When NaYTe2 [R-3m] is calculated with r²SCAN+rVV10, the n-type DOS effective mass is 1.3 m_e, the effective density of states in the conduction band at 300 K is 3.7e+19 per cm³, the splitting between the lowest and second-lowest conduction bands is 1.98 eV, the hole effective mass mh* is 0.54 m_e, the hole density-of-states effective mass is 1.1 m_e and the effective density of states for holes at T = 300 K is 2.9e+19 per cm³. When C12H15FN2O4 [C2] is calculated with r²SCAN+rVV10, the n-type DOS effective mass is 9.4 m_e, the effective density of states in the conduction band at 300 K is 7.2e+20 per cm³, the splitting between the lowest and second-lowest conduction bands is 0.32 eV, the hole effective mass mh* is 27 m_e, the hole density-of-states effective mass is 12 m_e and the effective density of states for holes at T = 300 K is 1e+21 per cm³.